Computed values

hydroxylated monoclinic HfO2(-111), with 2.3 terminal OH and 2.3 bridging OH per nm², Hf atom (in Br2Hf; bonded to 2 Br, and to 3 O of the surface) of the adsorbed product of the step O-H* + O-HfBr3* → (O)2HfBr2* + HBr (earlier: HfBr4 binds at O-H and loses Br as HBr), coverage 0.76 per nm²; r2SCAN ΔSCF on r2SCAN+rVV10 geometries (remark: its lab check passed, but had no case like this; its calibration, in a metal, may not carry over; the product may have lower forms; less sure for a transition metal in a compound); Hf 4f7/2 XPS peak position on a binding-energy scale zeroed at the adsorbate-free surface's vacuum level and calibrated with one measured line: 21.24 eV